Calculated properties

Formula	Space group	Case	Functional	Remark	Result
4Hb-TaSe2	P63/mmc	sheet, 2 layers	DFT-LDA	-	average DOS within approximately ±0.2 eV of the Fermi level 0.675 states/eV per atom
rhombohedral PdAu	R-3m	-	revPBE	-	average DOS within approximately ±0.2 eV of the Fermi level 0.588 states/eV per atom; mean magnitude of the group velocity on the Fermi surface 5.455 10⁵ m/s
tetragonal La2Sb (100)	I4/mmm	9.1 Å film	DFT (PBEsol)	-	average DOS within approximately ±0.2 eV of the Fermi level 1.323 states/eV per atom
monoclinic LuNbSe6	Pm	two-dimensional structure, 2 layers	WC	doubtful	average DOS within approximately ±0.2 eV of the Fermi level 0.239 states/eV per atom
B20 NiSi	P213	(001) surface, 8.9 Å film	DFT (PBEsol)	-	average DOS within approximately ±0.2 eV of the Fermi level 0.331 states/eV per atom
rhombohedral Cd2NF	R-3m	-	PW91	-	average DOS within approximately ±0.2 eV of the Fermi level 0.144 states/eV per atom
β-CoAl	-	-	DFT-LDA	-	average DOS within approximately ±0.2 eV of the Fermi level 0.389 states/eV per atom; mean magnitude of the group velocity on the Fermi surface 3.072 10⁵ m/s
body-centered cubic Ta	-	-	rSCAN	-	average DOS within approximately ±0.2 eV of the Fermi level 1.235 states/eV per atom; mean magnitude of the group velocity on the Fermi surface 6.315 10⁵ m/s
rhombohedral Bi	R-3m	-	DFT (PBEsol)	doubtful: the k-mesh, or the interpolation on it, may be too coarse	average DOS within approximately ±0.2 eV of the Fermi level 0.060 states/eV per atom
cubic GdN (001)	Fm-3m	4.9 Å film	DFT (PBEsol)	-	average DOS within approximately ±0.2 eV of the Fermi level 0.020 states/eV per atom; degree of spin polarisation around EF 91.37 %; maximum site-projected spin moment 6.797 μB
half-Heusler MgAgSb (110)	-	6.9 Å film	r2SCAN meta-GGA	-	average DOS within approximately ±0.2 eV of the Fermi level 0.156 states/eV per atom
TiIrSi2	-	(100)-oriented film, about 8 Å thick (on the ordered crystal's own axes)	r2SCAN meta-GGA	-	average DOS within approximately ±0.2 eV of the Fermi level 0.514 states/eV per atom
hexagonal MoPI	P6_3mc	two-dimensional structure, 4 layers	r2SCAN+rVV10	-	average DOS within approximately ±0.2 eV of the Fermi level 0.369 states/eV per atom
orthorhombic ordered Zr0.5Ti0.5Si (010)	Pmn2_1	6.8 Å film	PW91	-	average DOS within approximately ±0.2 eV of the Fermi level 0.574 states/eV per atom
tetragonal Na2Au (100)	I4/mcm	11.1 Å film	DFT-LDA	doubtful	average DOS within approximately ±0.2 eV of the Fermi level 0.310 states/eV per atom
Pb	-	(001) film, about 7 Å thick, with Ge for the outermost Pb	revPBE	doubtful	average DOS within approximately ±0.2 eV of the Fermi level 0.439 states/eV per atom
monoclinic MnFe6	C2/m	-	DFT (PBEsol)	doubtful	average DOS within approximately ±0.2 eV of the Fermi level 1.669 states/eV per atom
trigonal VSiC2	P3m1	-	r2SCAN meta-GGA	-	average DOS within approximately ±0.2 eV of the Fermi level 0.377 states/eV per atom
Au2Ag	-	(0001) film, about 14 Å thick ({111} on the underlying cubic axes)	DFT (PBEsol)	-	average DOS within approximately ±0.2 eV of the Fermi level 0.278 states/eV per atom
orthorhombic PtNiAl2	Pmmm	-	DFT (PBEsol)	-	average DOS within approximately ±0.2 eV of the Fermi level 0.376 states/eV per atom; mean magnitude of the group velocity on the Fermi surface 7.490 10⁵ m/s
monoclinic ordered Hf0.5Ti0.5GeSi	C2	-	DFT (PBEsol)	-	average DOS within approximately ±0.2 eV of the Fermi level 0.340 states/eV per atom
TiAl2	-	(010)-oriented film, about 12 Å thick, with Ir for the outermost Al	DFT-LDA	-	average DOS within approximately ±0.2 eV of the Fermi level 0.796 states/eV per atom
dhcp Co	P63/mmc	(0001) surface, 6.0 Å film	r2SCAN meta-GGA	-	average DOS within approximately ±0.2 eV of the Fermi level 0.908 states/eV per atom; degree of spin polarisation around EF -72.41 %; maximum site-projected spin moment 1.870 μB
rocksalt CdO (001)	-	11.7 Å film	DFT-LDA	-	average DOS within approximately ±0.2 eV of the Fermi level 0.054 states/eV per atom